Computed values

1. monoclinic HfO<sub>2</sub>(-111) hydroxylated to 2.3 bridged and 2.3 terminal OH groups/nm², C atom (in C6H14O2Ti; bonded to 3 H and C; 3.6 Å above the adsorbate-free surface's top heavy atom; one of 2 alike) of the adsorbed product of the step O-H* + O-Ti(OiPr)3* → (O)2Ti(OiPr)2* + iPrOH (earlier: Ti(OiPr)4 binds at O-H and loses OiPr as iPrOH), areal coverage of 0.76 per square nanometer: HSE06 ΔSCF on r2SCAN+rVV10 geometries (remark: its lab check passed, but had no case like this; the product may have lower forms) C 1s binding energy (referenced to the vacuum level of the adsorbate-free surface, calibrated to one measured line) 290.02 eV